Formula, System, Theory, Remark, Areal density of contacts between oxygen in the film and titanium in the electrode [per nm²], Shortest O(film)–Ti(electrode) distance [angstrom], Mean contact distance between the film's oxygen and the electrode's titanium atoms [angstrom], Areal density of contacts between hafnium in the film and titanium in the electrode [per nm²], Shortest Hf(film)–Ti(electrode) distance [angstrom], Mean contact distance between the film's hafnium and the electrode's titanium atoms [angstrom]
a shorted capacitor of polar (Pca21) Hf0.5Zr0.5O2 (001) between Ti-ended TiN(111) electrodes, "8 cation planes thick, ordered alloy, rock-salt TiN strained to fit the film, abrupt single-domain model, polarization counted from cubic fluorite, with Ru in place of the metal of the electrode's first plane at its top interface, polarized away from the top interface, at the interface that the polarization points toward", r2SCAN+rVV10, not checked against measurements; the film became distorted at an interface; the film reconstructed here, 22.7, 2.08, 2.19, 12.6, 2.88, 3.28